compound  symmetry  case  theory  calculated energy separation between the highest filled and lowest empty states [eV]
cubic rubidium hexaiodopalladate(IV)  Fm-3m  point defect Cs_{Rb}, 1/8 substitution  DFT (r2SCAN)  0.071
Cd2ZnO3  Imm2  S substituting for O (next to 3 Cd and 1 Zn), 6.67% S  DFT (PBEsol)  0.000